First-principles data

When (P + Li)-doped rutile TiO2 (16-f.u. cell, Ti sites substituted with 3 P and 1 Li) (lowest-energy ordering found, stress-free lattice, symmetry P1, ideal rutile axes chosen so that a ≤ b, single domain, mechanically clamped response at 0 K) is calculated with LDA (remark: the same calculation in r2SCAN+rVV10 missed its lab check; the rutile cell can't hold a distortion that may lower it; the cell is polar, so this may be a frozen ferroelectric's response; undoped rutile TiO2 comes out much too soft), the c-axis large-signal dielectric constant κ for a ±1 MV/cm field swing is 50.9, the field-induced polarization at 1 MV/cm along c (stiffer field polarity) is 4.41 μC/cm2, the volumetric energy density stored at a c-axis bias of 1 MV/cm of the stiffer polarity is 2.20 J/cm³, the induced polarization at 1 MV/cm in the softer direction along the c axis is 4.44 μC/cm2 and the stored energy density at 1 MV/cm along c (softer field polarity) is 2.22 J/cm³.